Calculations on the reaction H(surface) + HBr(g) → Br(surface) + H2(g) on Ge(100)-(2×1), with one H on each dimer atom, after replacing 4.7 H per nm² by Br (1.28 nm² cell) with HSE06//r2SCAN+rVV10 (remark: r2SCAN+rVV10 missed its lab check on metals) yield a mean reaction energy (from zero up to this coverage) of -0.61 eV and a mean reaction energy (from 3.1 per nm² up to this coverage) of -0.51 eV. With HSE06 on r2SCAN geometries, we obtain for hexagonal SiC (4H, P6₃mc) containing 7.6×10²⁰ Mg atoms/cm³ in place of 1.56% of the C atoms (periodic array of neutral dopants, hexagonal site beside 4 Si, at the undoped r2SCAN lattice, site symmetry m, no SOC) (remark: not checked against measurements; another form is close in energy, and other methods may prefer it) a calculated mean energy of the majority-spin impurity band in the gap (above the valence band edge) of 1.54 eV, a calculated bottom of the majority-spin impurity band in the gap (above the valence band edge) of 1.26 eV, a calculated top of the majority-spin impurity band in the gap (above the valence band edge) of 1.78 eV, a filling of the majority-spin impurity band in the gap of 100 %, a share on Mg of the majority-spin impurity band in the gap of 6 % and a share on Mg's neighbors of the majority-spin impurity band in the gap of 38 %. With rev-vdW-DF2, we obtain for the reaction Rh(EtCp)(CO)2* → Rh(cyclo[C(CHCH3)CHCHCHCH])(CO)2* + H* on Rh(111) precovered with 7.6 CO per nm² (lateral cell area: 1.57 nm²) a C-H distance in the transition state (breaking bond) of 1.70 Å, a magnitude of the transition state's imaginary frequency (rigid slab) of 617 cm-1, a net Bader charge on the adsorbate in the transition state of 0.38 e and a zero-point correction to the forward barrier of -0.18 eV. Calculations on Pd impurity in hexagonal titanium (No. 194) with optB86b-vdW on r2SCAN geometries (remark: the same calculation in r2SCAN missed its lab check; this route is in doubt) yield an equilibrium activation energy of diffusion as an interstitial, from its most stable site of 2.47 eV. With binary-encounter-Bethe (BEB) theory on Hartree-Fock orbitals with an ωB97M-V threshold, we obtain for gaseous Pt(CO)3(NMe3) (name: tricarbonyl(trimethylamine)platinum) (remark: not checked against measurements) a total electron-impact ionization cross section at 50 eV of 21.4 Å², a total electron-impact ionization cross section at 70 eV of 23.4 Å², a total electron-impact ionization cross section at 100 eV of 23.5 Å², a total electron-impact ionization cross section at 200 eV of 19.5 Å², a total electron-impact ionization cross section at 500 eV of 11.9 Å² and a total electron-impact ionization cross section at 1000 eV of 7.33 Å². With PBEsol ΔSCF on r2SCAN+rVV10 geometries, we obtain for a surface Mo atom (bonded to 10 Mo, and to 2 C and Ni of the adsorbate; 0.1 Å above the adsorbate-free surface's top heavy atom; one of 2 alike) beside reacted NiCp2 (split into C10H9Ni (on Mo) and H (on Mo)) on adsorbate-free Mo(110) (θ = 0.89 nm⁻²) (remark: its lab check passed, but had no case like this; other products may be lower) a core-level Mo 3d5/2 binding energy (from the Fermi level, calibrated to one measured line) of 227.71 eV and a core-level Mo 3d5/2 binding-energy shift (relative to the substrate's own line) of -0.19 eV. With rev-vdW-DF2, we obtain for Al–N(CH3)2 bond cleavage in Al(N(CH3)2)F* to AlF* + N(CH3)2* on the Al-terminated (110) surface of D023-ZrAl3 (remark: this method puts whole depositions too far uphill) a reaction energy (each species adsorbed separately) of 0.16 eV. With hybrid DFT (HSE06), we obtain for Si at the B position (Si_B) in cubic boron nitride (No. 216) (charge 0, spin 1/2, about C3v symmetry, nucleus: N with 4 B at 1.57 Å, 4.67 Å from the atom with the most spin) (remark: this charge is never the stable one; the cell is far too small for this state) a principal ¹⁴N hyperfine value (smallest in size) of 13.9 MHz, a principal ¹⁴N hyperfine value (middle in size) of 13.9 MHz, a principal ¹⁴N hyperfine value (largest in size) of 14.0 MHz and a core-polarization part of the isotropic ¹⁴N hyperfine coupling of 0.36 MHz. Calculations on the F-N pair (F_O–N_O) in rhombohedral perovskite LAO (charge 0, atom: Al with 4 O at 1.83 to 1.90 Å, 1 N at 1.88 Å and 1 F at 2.08 Å, 1.9 Å from the defect) with PBEsol ΔSCF on r2SCAN geometries (remark: such values missed their lab check, which had only other elements) yield a core-level Al 2p binding-energy shift (relative to the perfect crystal) of -0.21 eV. Calculations on a Zn atom (neighbours O at 1.92, 2.01 and 2.02 Å; H at 1.74 Å; nearest metal Zn at 2.60 Å; 1.74 Å from the defect) at an O vacancy holding one H (charge -1; as H on metal; the missing O was bonded to 1 Ga and 3 Zn; nearest metals Zn at 1.3 Å, Ga at 1.7 Å, Zn at 2.0 Å, Zn at 2.1 Å and Zn at 3.2 Å) in amorphous gallium zinc oxide with an atomic Ga:Zn ratio of 1:2 with r2SCAN ΔSCF (remark: not checked against measurements; a learned potential made the glass; it may ionize in a larger cell; metals trap two of the electrons, and in HSE06 such forms are almost never as stable as charge +1; without the cell's charged background, about 0.2 eV higher per unit of positive charge) yield a core-level Zn 2p binding-energy shift (relative to its element's mean in the defect-free film) of -0.14 eV. With hybrid DFT (HSE06), we obtain for the P-Y pair (P_Si–Y_Zr) in zircon-type ZrSiO4 (charge +1, spin 1/2, about Cs symmetry, nucleus: Y with 8 O at 2.20 to 2.50 Å, part of the defect, 2.5 Å from the atom with the most spin) (remark: the isotropic part lacks core polarization) a principal ⁸⁹Y hyperfine value (smallest in size) of 2.44 MHz, a principal ⁸⁹Y hyperfine value (middle in size) of 2.52 MHz and a principal ⁸⁹Y hyperfine value (largest in size) of 2.59 MHz. With DFT (PBEsol), we obtain for O diffusion along the coincidence interface of Mo(110) with TiN(001) (coincidence-site match of 12:10 surface cells, θ = 26.2°, TiN strain -1.9%, -4.1%) (remark: the same calculation in r2SCAN missed its lab check; an idealized interface) an activation energy including any defect formation (along [-111]) of 1.38 eV and an activation energy including any defect formation (along [1-12]) of 1.38 eV. Calculations on the reaction MoOCl4* → MoCl4* + O* on Si-terminated tetragonal MoSi2(112) precovered with 5.6 I per nm² (1.24 nm² cell) with rev-vdW-DF2 (remark: this method missed its lab check on clean surfaces' barriers; the barrier may be too high, as the path starts above the reactants' lowest state; the surface itself rearranges; the layer rearranges into a higher form than its reference, and a lower one may exist; the search may have missed a lower arrangement of the layer; any barrier to entering the layer is left out) yield an energy of the transition state relative to the gas-phase reactant of 0.24 eV. Calculations on Sb substituting for Si at the coincidence interface of Si-terminated NiSi2(111) with Si-terminated 3C-SiC(111) (substituting on the most open Si site, one solute atom per 1.13 nm², matched at 9:13 surface cells, rotated by 13.9°, SiC strained by 2.9% and 2.9%) with DFT (r2SCAN) (remark: not checked against measurements; an idealized interface, with no sites tried inside the SiC) yield a segregation energy from a substitutional site in bulk NiSi2 (negative if bound) of -0.93 eV. With hybrid DFT (HSE06), we obtain for the Zr-O pair (Zr_Si–O_i) in alpha-quartz silicon dioxide (No. 154) (total spin moment of 1 μB in the -1 charge state and 0 μB in the -2 charge state, with a metastable structure in the -1 charge state) (remark: such values missed their lab check) a relaxation energy (charge -1, from the geometry of charge -2) of 1.72 eV, a Huang Rhys factor (charge -1, from the geometry of charge -2) of 48, an effective phonon energy (charge -1, along the -1/-2 configuration coordinate) of 31 meV, a relaxation energy (charge -2, from the geometry of charge -1) of 2.08 eV, a Huang Rhys factor (charge -2, from the geometry of charge -1) of 51 and an effective phonon energy (charge -2, along the -1/-2 configuration coordinate) of 36 meV. With DD-PBE0 on HSE06 geometries, we obtain for the Ca-Cd pair (Ca_Ga–Cd_Ga) in gallium(III) nitride (charge +1, spin 3/2, about C1 symmetry, nucleus: Ga with 4 N at 1.91 to 1.94 Å, 5.45 Å from the atom with the most spin) (remark: a state with opposed spins is lower; the ground state is unsure; the isotropic part lacks core polarization) an isotropic ⁶⁹Ga hyperfine coupling a of -30.5 MHz and an axial ⁶⁹Ga hyperfine coupling b (A∥ = a + 2b) of -0.41 MHz.